compound	space group	method	result
CdCs₂Te₂	Ibam	r2SCAN	r2SCAN-BTE phonon thermal conductivity at 300 K, maximised over all directions 0.80 W/m·K
Ru₇Mo	P6̄m2	r2SCAN	bulk modulus 329 GPa